Computed values

According to PBEsol, Bi2LiO6Sb [No. 146] has a cell volume per atom of 13 Å³/atom.